Computed values

With v2-sregTM, we obtain for Al₃FeRh₂(101) surface in P4/mmm, no. 123 (thickness t = 8.3 Å) a magnetic moment of 0.2 μB per atom.
Calculations on a neutral Sb_As center (site 3 of 4) in Al₃As₂Sb in Pm, no. 6 (48-atom supercell, referenced to the pure elements) with DFT (PBEsol) yield a formation energy of 0.6 eV.
Calculations on Al₂As₅BIn₂(11-20) surface in R3m, no. 160 (thickness t = 4.0 Å) with HISS yield an electron affinity of 3.6 eV.
Calculations on a Cd_In center in InLaNi₂ in Pmma, no. 51 (sublattice concentration 1/8) with r2SCAN meta-GGA yield a density of states within about 0.4 eV of the Fermi level of 0.654 states/eV per atom.
With HISS, we obtain for Al₅Se₈(001) surface in F-43m, no. 216 (thickness t = 10.4 Å) a work function of 6.1 eV.
With HSE06 hybrid DFT, we obtain for CGe₂Si₇(11-20) surface in R3m, no. 160 (thickness t = 3.7 Å) (remark: doubtful) a theoretical smallest direct gap of 0.571 eV.
With r2SCAN meta-GGA, we obtain for AsBaPt₃(100) surface in Cmcm, no. 63 (thickness t = 12.7 Å) a density of states within about 0.2 eV of the Fermi level of 0.326 states/eV per atom.
With HSE06 hybrid DFT, we obtain for a neutral V_P center (next to 3 B) in B₃Ga₂P₅ in Imm2, no. 44 (30-atom supercell, referenced to the pure elements) (remark: doubtful: it includes the strain energy of another functional's geometry) a formation energy of 3.6 eV.